Computed values

At the HSE06 hybrid DFT level, iron in an interstitial position in gallium nitride (charge +1, spin 3/2, about C3v symmetry, nucleus: Ga with 4 N at 1.94 to 1.95 Å, 3.83 Å from the atom with the most spin, mean of 3 alike) (remark: the isotropic part lacks core polarization) shows a ⁶⁹Ga A-tensor eigenvalue of least magnitude of 0.23 MHz, a middle principal value of A(⁶⁹Ga) by magnitude of -0.44 MHz and a gallium-69 hyperfine parameter along the principal axis of strongest coupling of -1.08 MHz. At the HSE06 hybrid DFT level, an iron atom occupying a gallium lattice site in IGZO in P2/m (Ga and Zn ordered in rows, charge +1, spin 2, about Cs symmetry, nucleus: Ga with 5 O at 1.87 to 2.15 Å, 3.32 Å from the atom with the most spin, mean of 2 alike) (remark: the isotropic part lacks core polarization) shows a ⁶⁹Ga A-tensor eigenvalue of least magnitude of 6.42 MHz, a middle principal value of A(⁶⁹Ga) by magnitude of 7.07 MHz and a gallium-69 hyperfine parameter along the principal axis of strongest coupling of 9.39 MHz.